DFT results

formula	symmetry	case	method	computed E_g [eV]
CoNiZnO4	Imma	P = 10 GPa	BEEF-vdW	0.00